Calculated properties

| crystal | case | theory | remark | ¹¹⁵In NQCC (C_Q) [MHz] |
|---|---|---|---|---|
| amorphous InGaZnO4 (cooled at 3 K/ps) | In atom (bonded to 5 O and 1 H; to 6 O without the defect; 2.04 Å from the defect) at an O vacancy holding one H (charge +1; as H on metal; the missing O was bonded to 3 In; nearest metals In at 1.9 Å, In at 2.2 Å, In at 2.3 Å, Ga at 2.9 Å and Ga at 3.5 Å) | HSE06 on r²SCAN geometries | such values missed their lab check, which had only other elements; a learned potential made the glass | 232 |